Computed values

DFT (LDA) gives a sheet of Cd2MgZnCl8 (remark: doubtful: it includes the strain energy of another functional's geometry) an energy of mixing from CdZnCl4 and CdMgCl4 as such sheets of 0.654 meV/atom.